r2SCAN meta-GGA run on an O vacancy with added F near the interface of amorphous HfO2 on amorphous In2O3, 6.5 Å into the amorphous In2O3 from interface 1 (remark: one site in one model; shallow levels aren't counted) finished: only stable charge state within the gap of amorphous In₂O₃ = 1 e